Simulation summary

According to hybrid DFT (HSE06), intermetallic Ti2ZrCoRh2 (I4mm) has a magnetic moment of 0.1 μB per atom.
According to r2SCAN-L, Fe4Pt2Ni (I4mm) has a magnetic moment of 1.7 μB per atom.
According to DFT (r2SCAN), intermetallic Fe3Ni5 (Cmmm) has a magnetic moment of 1.5 μB per atom.
According to HISS, a (100) film of Rh3Sn4 (about 12 Å thick, with Co for the outermost Rh) has a magnetic moment of 0.3 μB per atom.
According to DFT (r2SCAN), intermetallic CrIr2Rh (I-4m2) has a magnetic moment of 0.4 μB per atom.
At the DFT (r2SCAN) level, the thallium iron bromide TlFeBr4 (Pnna) (remark: not the ground state) shows a magnetic moment of 0.8 μB per atom.
At the DFT (r2SCAN) level, the (100) surface of FeCo4Ni8 (C2/m) (7.8 Å film) shows a magnetic moment of 1.3 μB per atom.
According to hybrid DFT (HSE06), the (100) surface of calcium manganese antimonide CaMnSb2 (P4/nmm) (4.3 Å thick layer) (remark: not the ground state) has a magnetic moment of 1.2 μB per atom.